Simulation summary

formula	symmetry	case	method	remark	result
amorphous In-Zn oxide (In:Zn = 5:1)	-	In atom (bonded to 5 O; 3.19 Å from the defect) (the lower in shift of 2 such) at interstitial H (charge +1; as a hydroxyl; nearest metals In at 2.5 Å, In at 2.6 Å, In at 2.7 Å, In at 2.8 Å and In at 3.2 Å)	r2SCAN	not checked against measurements; a learned potential made the glass; without the cell's charged background, about 0.2 eV higher per unit of positive charge; with the core hole its sign may differ	initial-state In 1s binding-energy shift (relative to its element's mean in the defect-free film) -0.01 eV; initial-state In 1s binding-energy shift (relative to the same atom without the defect) -0.02 eV
polar o-HfO$_{2}$ with 6.25% of the cations replaced by In and 1.56% of the O sites left vacant as compensation	-	(111) film at 0% biaxial strain, one quasi-random Hf30In2O63 cell, uniform polarization reversal through the tetragonal structure	HSE06 on r2SCAN+rVV10 geometries	not checked against measurements	switching barrier 63.3 meV per formula unit
beta-trisilicon tetranitride	-	Ag atom occupying a Si lattice site, charge +1, spin 2, about Cs symmetry, nucleus: Si with 4 N at 1.71 to 1.76 Å, 1.76 Å from the atom with the most spin, the lower in axial coupling's size of 2 such	DD-PBE0 on HSE06 geometries	the ground state is unsure; the isotropic part lacks core polarization	isotropic ²⁹Si hyperfine coupling a 7.39 MHz; axial ²⁹Si hyperfine coupling b (A∥ = a + 2b) -0.20 MHz
low-density amorphous SiO$_{2}$ network	-	reaction Si-O + HCl → Si-Cl + H-O of one molecule with one Si-O bond, at one 1.62 Å bond picked as typical, with the attacked Si bonded to 4 O, and the leaving O to 2 Si at an angle of 123° to the bond	PBE0-D3(BJ) on r2SCAN+rVV10 geometries	the same calculation in r2SCAN+rVV10 missed its lab check on reaction energies; the glass is a bond-switching model	reaction energy (from the free gas and the empty glass, negative if favourable) 0.75 eV
wurtzite BeO	P63mc	Ag migration by the interstitial mechanism, path: the lowest for long-range travel within one plane, charge 0	r2SCAN	not checked against measurements	migration barrier 1.60 eV
hafnium zirconate (HfZrO$_{4}$)	Pc	complex formed by a C atom occupying an O lattice site and a Ga atom occupying a Hf lattice site, an ordered alloy, in its lowest form at each charge	r2SCAN	not checked against measurements	lowest principal value of the elastic dipole (positive if it expands the crystal) (charge +3, Fermi level at the valence band top) 0.7 eV; middle principal value of the elastic dipole (positive if it expands the crystal) (charge +3, Fermi level at the valence band top) 6.6 eV; highest principal value of the elastic dipole (positive if it expands the crystal) (charge +3, Fermi level at the valence band top) 22.8 eV
an O vacancy with added 2 H near the interface of amorphous HfO2 on amorphous Al2O3	-	0.1 Å into the amorphous Al2O3 from interface 1	TASK	one site in one model; includes a wider rearrangement of the stack; the same calculation in HSE06 missed its lab check	transition level above valence band of amorphous HfO2 (+2/0) 3.02 eV
luzonite AlGa$_{3}$As$_{4}$	-	Ru in an interstitial position, an ordered alloy	DD-RSH-CAM	a lower state may be missing; this method missed its lab check on levels	zero phonon line (electron capture at charge +1) 1.26 eV; relaxation energy (electron capture at charge +1) 0.19 eV; mean phonon energy (electron capture at charge +1) 24 meV; lower bound on the Huang Rhys factor (electron capture at charge +1) 8.2; classical barrier to nonradiative capture (electron capture at charge +1) 1.46 eV; emission peak if radiative (electron capture at charge +1) 1.07 eV
amorphous Ga-Zn mixed oxide with a molar Ga-to-Zn ratio of 5:1	-	Ga atom (bonded to 4 O; 2.81 Å from the defect) at an O vacancy (charge 0; the missing O was bonded to 2 Ga and 1 Zn; nearest metals Ga at 1.4 Å, Ga at 1.6 Å, Zn at 2.3 Å, Ga at 2.8 Å and Ga at 3.2 Å)	r2SCAN	not checked against measurements; a learned potential made the glass; with the core hole its sign may differ	initial-state Ga 1s binding-energy shift (relative to its element's mean in the defect-free film) -0.02 eV; initial-state Ga 1s binding-energy shift (relative to the same atom without the defect) 0.11 eV
a single Ag adatom on Au(111) under 3% of biaxial compression	-	-	transition-state theory on RPBE with r2SCAN+rVV10's prefactor	not checked against measurements; only a scale, as the barrier is under 3 kT	rate per path of hopping in the easiest direction (25 °C) 3.8e+11 s⁻¹; rate per path of hopping in the easiest direction (100 °C) 4.9e+11 s⁻¹; rate per path of hopping in the easiest direction (250 °C) 6.6e+11 s⁻¹; rate per path of hopping in the easiest direction (400 °C) 7.9e+11 s⁻¹
clean, distorted cubic TaN(100) surface	-	surface N atom (bonded to 5 Ta, and to W of the adsorbate; 0.5 Å below the adsorbate-free surface's top heavy atom) beside reacted W(NtBu)2(NMe2)2 (split into C10H24N3W (on N and Ta) and C2H6N (on Ta)), coverage 0.65 per nm²	RPBE ΔSCF on r2SCAN+rVV10 geometries	its lab check passed, but had no case like this; the thin slab distorts; the surface is metastable, as it has a lower form; the slab is probably too thin, so it may be 0.4 eV off; other products may be lower	core-level N 1s binding energy (from the Fermi level, calibrated to one measured line) 398.37 eV; core-level N 1s binding-energy shift (relative to the substrate's own line) -0.08 eV
amorphous Ga-Zn mixed oxide with a molar Ga-to-Zn ratio of 1:2	-	Ga atom (bonded to 4 O at 1.81 to 1.88 Å) (the lower in coupling of 2 such), defect-free, quenched sample 6	r2SCAN	such values missed their lab check; a learned potential made the glass; the sign means little, as η is near 1	quadrupole coupling C_Q of ⁷¹Ga 12.6 MHz; field-gradient asymmetry η 0.93
H2 adsorbed on Mo(321) precovered with 1.8 C6H6 per nm²	-	1.67 nm² cell	rev-vdW-DF2	it may split as it lands	net Bader charge on the adsorbate -0.19 e; work function change on adsorption -0.01 eV; highest harmonic wavenumber of the adsorbate 2352 cm-1
amorphous phase of In-Ga-Zn-O with 1:1:4 cation stoichiometry	-	In atom (bonded to 4 O; to 5 O without the defect; 3.25 Å from the defect) at an O vacancy holding one H (charge -1; as H on metal; the missing O was bonded to 1 Ga and 2 Zn; nearest metals Zn at 1.4 Å, Ga at 1.8 Å, Zn at 2.0 Å, Zn at 3.4 Å and In at 3.6 Å)	r2SCAN	such values missed their lab check, which had only other elements; a learned potential made the glass; it may ionize in a larger cell; metals trap two of the electrons, and in HSE06 such forms are almost never as stable as charge +1	quadrupole coupling C_Q of ¹¹⁵In 213 MHz; field-gradient asymmetry η 0.34
metal-ferroelectric-metal stack of (001)-oriented P4mm PbZr$_{0.5}$Ti$_{0.5}$O$_{3}$ and Au(001) electrodes at zero bias	-	17 cation planes thick, ending in (Zr,Ti)O2, ordered alloy, fcc Au strained to fit the film, abrupt single-domain model	RPBE on r2SCAN+rVV10 geometries	the same calculation in r2SCAN+rVV10 missed its lab check; sensitive to the k-mesh; includes any change in the interface's bonding	change in the electron barrier on polarization switching (pointing away from the electrode minus toward it) 1.16 eV
bixbyite In2O3	Ia-3	Ge on In's site next to Zn on In's site, charge 0, on the In site with 6 O at 2.18 Å and the In site with 6 O at 2.13 to 2.23 Å, atom: Ge with 6 O at 1.88 to 2.00 Å, part of the defect	r2SCAN	-	Bader charge of Ge (ground state) 2.46 e
the gas-phase dissociative ionization e⁻ + InCl2(NMe2) → InCl2 + NMe2⁺ (rearranged) + 2 e⁻	-	-	PBE0-D3(BJ)//ωB97X-D3(BJ)	not checked against measurements	thermochemical threshold energy at 0 K 8.09 eV
amorphous phase of In-Ga-Zn-O with 3:2:1 cation stoichiometry	-	O atom (bonded to 1 In, 1 Ga and 1 Zn; 3.45 Å from the defect) at an O vacancy holding two H (charge +2; as one H on metal and a hydroxyl; the missing O was bonded to 2 In and 2 Ga; nearest metals Ga at 1.7 Å, In at 2.3 Å, In at 2.4 Å, Ga at 2.6 Å and In at 3.5 Å)	HSE06 on r2SCAN geometries	such values missed their lab check; a learned potential made the glass	quadrupole coupling C_Q of ¹⁷O 4.82 MHz
suspended 6-cation-layer-thick TiO$_{2}$ membrane cut parallel to the (101) plane of anatase (I41/amd)	-	2×1 cell, bare, doped with 2 Al for Ti and 1 O vacancy per 39 Å² cell, dopants in the outermost cation layer	one-shot HSE06 on r2SCAN+rVV10 orbitals and geometries	not checked against measurements; one-shot gaps come out too wide in this compound; the k-mesh can miss a band edge	electron affinity (face near the dopants) 3.76 eV; electron affinity (far face) 4.27 eV; calculated band gap (counting any surface states) 4.1 eV
wurtzite AlN	P63mc	Be on Al's site next to interstitial H, charge -1, spin 1/2, about Cs symmetry, nucleus: N with 4 Al at 1.87 to 1.92 Å and 1 H at 2.14 Å, 2.14 Å from the atom with the most spin	HSE06	this charge is never the stable one	principal ¹⁴N hyperfine value (smallest in size) 8.07 MHz; principal ¹⁴N hyperfine value (middle in size) 8.09 MHz; principal ¹⁴N hyperfine value (largest in size) 16.9 MHz; core-polarization part of the isotropic ¹⁴N hyperfine coupling -2.57 MHz
amorphous In-Ga oxide (In:Ga = 3:1)	-	O atom (of a hydroxyl; neighbours Ga at 1.97 Å (which has 5 O), In at 2.13 Å (4 O), In at 2.60 Å (6 O); H at 0.988 Å; 0.99 Å from the defect) at interstitial H (charge +1; as a hydroxyl; nearest metals Ga at 2.5 Å, In at 2.6 Å, In at 2.9 Å, In at 3.0 Å and In at 3.1 Å)	r2SCAN	not checked against measurements; a learned potential made the glass; without the cell's charged background, about 0.2 eV higher per unit of positive charge; with the core hole its sign may differ	initial-state O 1s binding-energy shift (relative to its element's mean in the defect-free film) 1.31 eV; initial-state O 1s binding-energy shift (relative to the same atom without the defect) 1.62 eV
gallium mononitride (GaN)	-	complex formed by an In atom occupying a Ga lattice site and the Ga vacancy, charge -1, spin 1, about Cs symmetry, nucleus: Ga with 4 N at 1.92 to 1.95 Å, 1.93 Å from the atom with the most spin, mean of 2 alike	PBEsol on HSE06 geometries	the isotropic part lacks core polarization	isotropic ⁶⁹Ga hyperfine coupling a -38.9 MHz; axial ⁶⁹Ga hyperfine coupling b (A∥ = a + 2b) 1.65 MHz
N2O adsorbed on Rh(111) precovered with 3.0 PF3 per nm²	-	1.01 nm² cell	rev-vdW-DF2	this method missed its lab check on clean surfaces	adsorption energy (negative if bound) -0.53 eV; change in adsorption energy from the clean surface (positive if weaker) 0.07 eV
short-circuited IrO$_{2}$(100)/Hf$_{0.5}$Zr$_{0.5}$O$_{2}$(001)/IrO$_{2}$(100) capacitor with a polar Pca2_1 film and O-terminated electrodes	-	8 cation planes thick, ordered alloy, rutile IrO2 strained to fit the film, abrupt single-domain model, polarization counted from cubic fluorite, with 1 O removed for each outermost cation at its top interface, polarized away from the top interface, planes counted from the interface that the polarization points away from	r2SCAN+rVV10	not checked against measurements; an electrode reconstructed	density of states at the Fermi level in cation plane 1 0.073 per eV per cation; density of states at the Fermi level in cation plane 2 0.0043 per eV per cation; density of states at the Fermi level in cation plane 3 0.00030 per eV per cation; density of states at the Fermi level in cation plane 4 2.1e-05 per eV per cation; density of states at the Fermi level in cation plane 5 1.4e-05 per eV per cation; density of states at the Fermi level in cation plane 6 0.00016 per eV per cation
HfSiO$_{4}$ glass	-	reaction Si-O + CH3OH → Si-OCH3 + H-O of one molecule with one Si-O bond, at one 1.6 Å bond picked for a low transition state, with the attacked Si bonded to 4 O, and the leaving O to 1 Si and 1 Hf at an angle of 151° to the bond	r2SCAN on r2SCAN+rVV10 geometries	not checked against measurements; a learned potential made the glass; other bonds change too; the search is unsure in glasses with a metal	energy of the molecule beside the bond before it reacts (relative to the free gas and the empty glass) -0.66 eV
aqueous cleavage of the Si-Ge bond of Si(OH)2-Ge on an edge of a ten-atom cage cut from silicon and capped with H, as on a (100) face, with Si elsewhere (a cluster model of SiGe) by water	-	3 further explicit waters, in pure water, associative path	LC-ωPBE-D3(BJ)/SMD//B3LYP-D4	this method missed its lab check; ωB97M-V's barriers for Ge and SiGe are far above those from measured etch rates	Gibbs energy barrier at 25 °C (largest rise from the reactants or any minimum reached first) 68.0 kJ/mol; log10 of the Eyring rate per bond in s⁻¹ (25 °C, in pure water) 0.9
monoclinic gallium sesquioxide	-	complex formed by a Hf atom occupying a Ga lattice site and the Ga vacancy, charge 0, spin 1, on the Ga site with 4 O at a mean 1.84 Å and the Ga site with 4 O at a mean 1.84 Å, about C2h symmetry, nucleus: Ga with 4 O at 1.83 to 1.88 Å, 3.28 Å from the atom with the most spin, mean of 4 alike	PBEsol on HSE06 geometries	the isotropic part lacks core polarization	isotropic ⁶⁹Ga hyperfine coupling a -2.46 MHz; axial ⁶⁹Ga hyperfine coupling b (A∥ = a + 2b) 0.19 MHz
product complex for the gas-phase ligand-exchange reaction TaH(CH$_{3}$)$_{2}$Cl$_{2}$ + AlH$_{3}$ → TaH$_{2}$(CH$_{3}$)Cl$_{2}$ + AlH$_{2}$(CH$_{3}$)	-	singlet	r2SCAN-D4//ωB97X-D3(BJ)	not checked against measurements	enthalpy at 298 K relative to the separated reactants -109.7 kJ/mol
homogeneous gas reaction in which WH$_{3}$Cl$_{3}$ and BH$_{3}$ swap ligands to yield WH$_{4}$Cl$_{2}$ and BH$_{2}$Cl	-	-	ωB97X-D3(BJ)	-	W-H distance (new bond in the first product) 1.67 Å; W-H Mayer bond order (new bond in the first product) 0.90; Hirshfeld charge on the W in the first product 0.42 e
monoclinic BiSbTe$_{3}$	P2/m	H atom occupying a Te lattice site, an ordered alloy, on the 2n site with 1 Sb + 2 Bi neighbours at a mean 3.04 Å	r2SCAN+rVV10	-	Bader charge of the H atom (defect charge +1) -0.35 e; Bader charge of the H atom (defect charge -1) -0.33 e
protonolysis reaction WO(OH)3F(g) + H2O(g) → WO(OH)4(g) + HF(g)	-	-	ωB97M-V//ωB97X-D3(BJ)	this method missed its lab check on activation energies; the saddle lies below the separated products	activation enthalpy at 298 K (from separated reactants, singlet path) 9.8 kJ/mol
Ru(0001) with 1 ML of H in fcc sites	-	Si atom (bonded to 2 H and 2 N, and to 2 Ru of the surface) of intact adsorbed SiH2(NHtBu)2, coverage 0.63 per nm²	r2SCAN ΔSCF on r2SCAN+rVV10 geometries	not checked against measurements; at best metastable, as a reacted form is lower	core-level Si 2p3/2 binding-energy shift (relative to Si bonded to 2 H and 2 N in gaseous SiH2(NHtBu)2, after adding the adsorbate-free surface's work function) -0.57 eV; initial-state part of the Si 2p3/2 shift (relative to Si bonded to 2 H and 2 N in gaseous SiH2(NHtBu)2, after adding the adsorbate-free surface's work function) 2.10 eV; final-state (screening) part of the Si 2p3/2 shift (relative to Si bonded to 2 H and 2 N in gaseous SiH2(NHtBu)2, after adding the adsorbate-free surface's work function) -2.67 eV